Simulation summary

* bare Ru(0001), tetrakis(tert-butoxo)hafnium adsorbed, 1.57 nm² cell: r²SCAN+rVV10 shortest hafnium–ruthenium distance, from the molecule to the surface 2.95 angstrom, shortest oxygen–ruthenium distance, from the molecule to the surface 2.15 angstrom, Δd_max(Hf–O)/d0 upon adsorption 13 %, total Bader charge of the adsorbed molecule -0.07 e